Simulation summary

r²SCAN+U run on Li2CrVO4 in P4122 finished: bulk modulus B = 138 GPa